zincblende GaAs, P$_\text{i}$ center, net charge -1 e; HSE06 (remark: from a small supercell, whose images affect the defect strongly); on-site force constant of P along the softest direction: 6.3 eV/Å²; intermediate principal value of the onsite force-constant tensor Φ$_{ii}$ of the phosphorus atom: 12.3 eV/Å²; on-site spring constant k$_{max}$ of phosphorus in the direction of greatest stiffness: 18.3 eV/Å²